compound & symmetry & theory & energy of formation [eV/atom] \\
\hline
SrBi7V8O32 & No. 1 & r2SCAN & -2.17 \\